Simulation summary

| compound | symmetry | case | method | calculated VBM–CBM gap [eV] |
|---|---|---|---|---|
| CoNi3Ge2 | P4mm | +1.6% biaxial strain in the (001) plane | r2SCAN meta-GGA | 0.00 |
| C6H23N3NiO7Se | P-1 | - | B3LYP | 4.31 |